Computed values

metathesis reaction InHCl2 + BH3 → InH2Cl + BH2Cl in the gas phase
functional: collision-limit rate theory on ωB97M-V//ωB97X-D3(BJ)
remark: not checked against measurements; no saddle was found, and the real rate may be far lower
log10 per-collision reaction probability (upper bound, 100 °C, high-pressure limit): -0.7
log10 per-collision reaction probability (upper bound, 200 °C, high-pressure limit): -0.6
log10 per-collision reaction probability (upper bound, 300 °C, high-pressure limit): -0.5
log10 per-collision reaction probability (upper bound, 400 °C, high-pressure limit): -0.4

metathesis reaction NbH3F2 + AlH3 → NbH4F + AlH2F in the gas phase
functional: collision-limit rate theory on ωB97M-V//ωB97X-D3(BJ)
remark: not checked against measurements; no saddle was found, and the real rate may be far lower; the pair may be trapped as a complex
log10 per-collision reaction probability (upper bound, 100 °C, high-pressure limit): -4.6
log10 per-collision reaction probability (upper bound, 200 °C, high-pressure limit): -3.3
log10 per-collision reaction probability (upper bound, 300 °C, high-pressure limit): -2.5
log10 per-collision reaction probability (upper bound, 400 °C, high-pressure limit): -2.0

gas-phase proton-transfer reaction TiH3I + H2 → TiH4 + HI
functional: collision-limit rate theory on ωB97M-V//ωB97X-D3(BJ)
remark: this method missed its lab check on rates; no saddle was found, and the real rate may be far lower
log10 per-collision reaction probability (upper bound, 100 °C, high-pressure limit): -24.7
log10 per-collision reaction probability (upper bound, 200 °C, high-pressure limit): -19.6
log10 per-collision reaction probability (upper bound, 300 °C, high-pressure limit): -16.3
log10 per-collision reaction probability (upper bound, 400 °C, high-pressure limit): -13.9

gas-phase proton-transfer reaction Sn(NH2)Cl + NH3 → Sn(NH2)2 + HCl
functional: collision-limit rate theory on ωB97M-V//ωB97X-D3(BJ)
remark: this method missed its lab check on rates; no saddle was found, and the real rate may be far lower
log10 per-collision reaction probability (upper bound, 100 °C, high-pressure limit): -14.5
log10 per-collision reaction probability (upper bound, 200 °C, high-pressure limit): -11.5
log10 per-collision reaction probability (upper bound, 300 °C, high-pressure limit): -9.5
log10 per-collision reaction probability (upper bound, 400 °C, high-pressure limit): -8.1

the gas-phase ligand exchange YCl3 + Zn(C2H5)2 → Y(C2H5)Cl2 + Zn(C2H5)Cl
functional: collision-limit rate theory on ωB97M-V//ωB97X-D3(BJ)
remark: not checked against measurements; no saddle was found, and the real rate may be far lower
log10 per-collision reaction probability (upper bound, 100 °C, high-pressure limit): -8.1
log10 per-collision reaction probability (upper bound, 200 °C, high-pressure limit): -6.3
log10 per-collision reaction probability (upper bound, 300 °C, high-pressure limit): -5.1
log10 per-collision reaction probability (upper bound, 400 °C, high-pressure limit): -4.3

vapor-phase reaction of CoCl2(TMEDA) with AlH(CH3)2 to form CoHCl(TMEDA) and Al(CH3)2Cl, tmeda: tetramethylethylenediamine
functional: collision-limit rate theory on ωB97M-V//ωB97X-D3(BJ)
remark: not checked against measurements; no saddle was found, and the real rate may be far lower
log10 per-collision reaction probability (upper bound, 100 °C, high-pressure limit): -0.7
log10 per-collision reaction probability (upper bound, 200 °C, high-pressure limit): -0.5
log10 per-collision reaction probability (upper bound, 300 °C, high-pressure limit): -0.4
log10 per-collision reaction probability (upper bound, 400 °C, high-pressure limit): -0.3